Simulation summary

Formula; Space group; Case; Theory; Remark; Result
adsorbed HCOOH on bare Pt(111); -; coverage 0.94 per nm², intact; r²SCAN+rVV10; -; "deformation energy of the surface 0.04 eV; deformation energy of the adsorbate 0.14 eV; interaction energy of the deformed adsorbate and surface -0.95 eV; nonlocal dispersion term of the adsorption energy -0.26 eV; zero-point energy change on adsorption 0.00 eV; highest harmonic wavenumber of the adsorbate 3086 cm-1"
ZnInGaO4; R3m, no. 160; Br_O, ordered model, (1 Ga + 3 Zn)-coordinated O site, charge +1, no free-carrier scattering, 1e20 defects/cm³, averaged over directions; r²SCAN + T-matrix and Boltzmann transport; "this method missed its lab check on dopants that give free carriers; the defect's scattering is probably a little low; the real, disordered material conducts heat much less well"; lattice thermal conductivity at 300 K (with only the defect's force-constant change) 20.0 W/(m K)
product complex for the gas-phase ligand-exchange reaction MoO2F2 + BCl3 → MoO2ClF + BCl2F; -; singlet; ωB97X-D3(BJ); -; "entropy at 298 K and 1 bar relative to the separated reactants -129.0 J/(mol K); total Hirshfeld charge on the first reactant's atoms 0.02 e"
Li+P co-substituted GaN in the zinc blende structure (cation site fractions: Li 8.33%, P 8.33%); -; stress-free, one quasi-random Ga40Li4P4N48 cell; HSE06 on r²SCAN+rVV10 geometries; not checked against measurements; "highest filled level relative to the wurtzite phase's (aligned at the anions) 0.42 eV; lowest empty level relative to the wurtzite phase's (aligned at the anions) 0.37 eV"
a-SiO2 (1.4 free OH nm⁻²); -; "etch step (*O)2Si(OH)2 + H2O(g) → (*O)Si(OH)3 + *OH (H2O breaking the Si-O back bond, with a neighbouring group of the surface as the proton's relay; once the site has reacted with 1 H2O), at the Si that starts bonded to O at 1.61, O at 1.62, O at 1.63 and O at 1.63 Å, whose 1.63 Å bond breaks, 1.45 nm² cell"; transition-state theory on RPBE//r²SCAN+rVV10; "r2SCAN+rVV10 missed its lab check on barriers; one patch of a glass that a learned potential made; one site of one small amorphous model; the surface is metastable, as it has a lower form"; "log10 of the rate of crossing the barrier in s⁻¹ (from the gas at 1 Torr, per free site, 25 °C) -34.2; log10 of the rate of crossing the barrier in s⁻¹ (from the gas at 1 Torr, per free site, 250 °C) -18.7; log10 of the rate of crossing the barrier in s⁻¹ (from the gas at 1 Torr, per free site, 600 °C) -10.4"
Ir; Fm-3m, no. 225; Zn randomly substituted for Ir, 2.9 per 100 lattice sites; r²SCAN on PBEsol geometries; -; "rough share of the projected density of states at the Fermi level (on Ir) 100 %; rough share of the projected density of states at the Fermi level (on Zn) 0.0 %"
NbB2; P6/mmm, no. 191; O_i, most stable site, O next to 2 B, O taken from H2O with release of H2; RPBE on rescaled r²SCAN geometries; "not checked against measurements; the real crystal is probably full of vacancies, unlike this ideal one"; "solution energy (without zero-point energy) 4.51 eV; solution energy (with zero-point energy from r2SCAN) 4.34 eV"
reaction SiCl2OC(CH3)(CHC(CH3)(O))* → SiClOC(CH3)(CHC(CH3)(O))* + Cl* on Sc/Si-terminated ScSi(010) (axes c < a < b); -; -; optB88-vdW//rev-vdW-DF2; not checked against measurements; reaction energy (each species adsorbed separately) -1.20 eV